PBEsol on HSE06 geometries gives Te on Si's site in diamond cubic Si (Fd-3m) (charge +1, spin 1/2, about Td symmetry, nucleus: Si with 4 Si at 2.36 Å, 4.26 Å from the atom with the most spin, mean of 12 alike) (remark: probably depends on the cell's size; sensitive to the k-mesh; rough, as it's sensitive to the k-mesh; the isotropic part lacks core polarization) a Si-29 contact hyperfine constant of -5.76 MHz and an A_dip(²⁹Si) (A∥ = A_iso + 2A_dip) of -0.05 MHz.